Computed values

Task: estimate the DD-RSH-CAM result for Zn on Si's site in Si2CN4 (Aea2) (remark: this charge state isn't settled).
Answer: minimum Zn–N interatomic distance in charge state 0 1.91 Å, displacement of Zn from the lattice site in charge state 0 0.21 Å, minimum Zn–N interatomic distance in charge state -1 1.93 Å, displacement of Zn from the lattice site in charge state -1 0.08 Å, minimum Zn–N interatomic distance in charge state -2 1.94 Å and displacement of Zn from the lattice site in charge state -2 0.18 Å